Computed values

crystal	case	theory	remark	Zr 3d5/2 binding energy shift relative to the substrate peak [eV]
hydroxylated monoclinic ZrO2(-111), with 4.5 bridging OH per nm²	surface Zr atom (bonded to 6 O, and to N of the adsorbate; 1.6 Å below the adsorbate-free surface's top heavy atom) beside intact adsorbed SiH2(NHtBu)2, coverage 0.75 per nm²	HSE06 ΔSCF on r2SCAN+rVV10 geometries	its lab check passed, but had no case like this; a bond of the surface opens; less sure for a transition metal in a compound	-0.19